We ran PBEsol on a missing Rh atom in the fcc Rh(331) surface (bulk-terminated surface) (remark: the same calculation in r2SCAN missed its lab check on pure metals' adatoms) and found that its barrier height for migration along the [-110] direction is 1.26 eV, its overall activation energy of [-110]-direction diffusion (formation and migration combined) is 1.87 eV, its activation energy for migration across [-110] is 2.21 eV and its sum of the formation and migration energies for diffusion across [-110] is 2.83 eV.
When the Si adatom on the Si termination of C49-TiSi2(021) (bulk-terminated surface) is calculated with RPBE (remark: the same calculation in r2SCAN missed its lab check on pure metals' adatoms; a lower path may exist; another, rearranged cut of this plane is lower; this ideal face wouldn't be stable in equilibrium), the activation energy for migration across [100] is 1.00 eV.